1. monoclinic HfO2, H_i-H_i pair, spin state with total moment 0 μB for defect charge 0 and 1 μB for defect charge -1: HSE06 (remark: one charge is never the lowest (negative U); one vibration describes it poorly; from an extrapolated curve; such barriers missed their lab check, and real ones can be far lower) classical capture barrier from the configuration-coordinate curves (electron capture at charge 0) 0.54 eV, Marcus capture barrier (electron capture at charge 0) 0.26 eV